Computed values

[r2SCAN+rVV10 shifted to the HSE06 gap] C2H2N4O3 [P2_1/c]: direct optical absorption onset E_onset at 1 μm⁻¹ = 3.27 eV, calculated absorption edge offset above E_g = 0.01 eV, direct optical absorption onset E_onset at 10 μm⁻¹ = 3.33 eV, α at 589 nm (direct transitions only) = 0.00 per μm, maximum theoretical PV efficiency for a 0.5-micrometer-thick absorber (direct absorption only) = 2.3 %
[r2SCAN] InOY3 [I4/mmm]: real part of the dielectric function at 633 nm = -4.2, ε_2 at 633 nm = 15